DFT results

mBEEF run on ordered V3As0.5P0.5 (Pm-3, no. 200) (remark: doubtful: it includes the strain energy of another functional's geometry) finished: V3P–V3As mixing energy (Pm-3n endmembers as reference) = 7.486 meV atom⁻¹